compound & system & functional & remark & result \\
\hline
methylated amorphous SiO2 (a model of SiOCH), with 2.8 Si-CH3 and 1.4 OH per nm² & reaction O-[C4H12NSi]* + Hf(NMe2)4 → O-Hf(NMe2)3* + [C4H12NSi]NMe2 (Hf(NMe2)4 = tetrakis(dimethylamido)hafnium) at a full inhibitor layer of bis(dimethylamino)dimethylsilane (bound by SiMe2(NMe2)2 + H* → SiC4H12N* + C2H7N; 0.7 per nm²), 1.45 nm² cell, gas at 10 Pa & transition-state theory on optB88-vdW//r²SCAN+rVV10 & not checked against measurements; one patch of a glass that a learned potential made; the slab may have a lower form; with estimated vibrations & log10 of the rate constant of the reaction from the adsorbed state in s⁻¹ (250 °C) -11.7 \\
bare Ru(0001) & reaction Hf(NMe2)4 → Hf(NMe2)3* + NMe2* (Hf(NMe2)4 = tetrakis(dimethylamido)hafnium) at a full inhibitor layer of butanal (bound by butanal → C4H7O* + ½ H2; 3.8 per nm²), 1.57 nm² cell, gas at 10 Pa & transition-state theory on optB88-vdW//r²SCAN+rVV10 & not checked against measurements; the inhibitors move aside, over an unknown barrier; with estimated vibrations & log10 of the rate constant of the reaction from the adsorbed state in s⁻¹ (250 °C) -14.0 \\
amorphous Si3N4 with 4.3 NH2 and 4.3 NH per nm² & reaction [C5H7O2]* + MoOF4 → F* + [C5H7O2]MoOF3 at a full inhibitor layer of acetylacetone (enol) (bound by Hacac + NH2* → C5H7O2* + NH3; 3.4 per nm²), 1.16 nm² cell, gas at 10 Pa & transition-state theory on optB88-vdW//r²SCAN+rVV10 & not checked against measurements; its edge-sharing tetrahedra may be unusually reactive; one patch of a glass that a learned potential made; the slab has a lower form; with estimated vibrations & log10 of the rate constant of the reaction from the adsorbed state in s⁻¹ (400 °C) -10.8 \\
amorphous Al2O3 surface bearing 7.2 OH groups per nm² & reaction [CHO2]* + MoO2Cl2 → Cl* + [CHO2]MoO2Cl* at a full inhibitor layer of HCOOH (bound by HCOOH + OH* → CHO2* + H2O; 4.5 per nm²), less one molecule per cell,, 1.11 nm² cell, gas at 10 Pa & transition-state theory on optB88-vdW//r²SCAN+rVV10 & not checked against measurements; one patch of a glass that a learned potential made; other bonds change too; the slab has a lower form; with estimated vibrations & log10 of the rate constant of the reaction from the adsorbed state in s⁻¹ (400 °C) 5.8 \\
amorphous HfO2 with 6.7 OH per nm² & reaction O-H* + Hf(NMe2)4 → O-Hf(NMe2)3* + HNMe2 (Hf(NMe2)4 = tetrakis(dimethylamido)hafnium) at a full inhibitor layer of 3-hexyne (bound by hexyne + H* → C6H11*; 2.5 per nm²), 1.19 nm² cell, gas at 10 Pa & transition-state theory on HSE06-D3(BJ)//r²SCAN+rVV10 & not checked against measurements; a surface atom is drawn up, over an unknown barrier; an unconfirmed saddle; one patch of a glass that a learned potential made; the top may be a constrained point on the way into the layer; with estimated vibrations & log10 of the rate constant of the reaction from the adsorbed state in s⁻¹ (250 °C) -6.8 \\
clean W(110) & reaction MoCl5 → MoCl4* + Cl* at a full inhibitor layer of pyrrole (bound by pyrrole → C4H4N* + ½ H2; 4.7 per nm²), 1.48 nm² cell, gas at 10 Pa & transition-state theory on optB88-vdW//r²SCAN+rVV10 & not checked against measurements; each molecule is taken to wait as the bound ion; from a constrained structure, not a true saddle; the adsorbed precursor is ionized, so this holds only at about one per cell; the top may be a constrained point on the way into the layer; with estimated vibrations & log10 of the rate constant of the reaction from the adsorbed state in s⁻¹ (400 °C) -0.8 \\
clean Cu(111) & reaction AlMe3 → AlMe2* + Me* (AlMe3 = trimethylaluminium) at a full inhibitor layer of butanethiol (bound by BuSH → C4H9S* + ½ H2; 6.1 per nm²), less one molecule per cell,, 1.48 nm² cell, gas at 10 Pa & transition-state theory on optB88-vdW//r²SCAN+rVV10 & not checked against measurements; from a constrained structure, not a true saddle; the top may be a constrained point on the way into the layer; with estimated vibrations & log10 of the rate constant of the reaction from the adsorbed state in s⁻¹ (250 °C) 6.0 \\